| crystal | space group | system | theory | remark | refractive index at 1064 nm | birefringence at 1064 nm |
|---|---|---|---|---|---|---|
| monoclinic I<sub>2</sub>NbTaTe<sub>2</sub> | #8 | gap: HSE06, wavelength: 1064, thickness: 500 | an independent-particle absorption spectrum (r²SCAN+rVV10, shifted to HSE06's gap) | on HSE06's gap | 5.15 | 0.482 |
| monoclinic KORb<sub>2</sub>S<sub>3</sub>Ta | #8 | gap: HSE06, wavelength: 1064, thickness: 500 | r²SCAN with independent particles and HSE06's gap, at 1064 nm | - | 1.99 | 0.130 |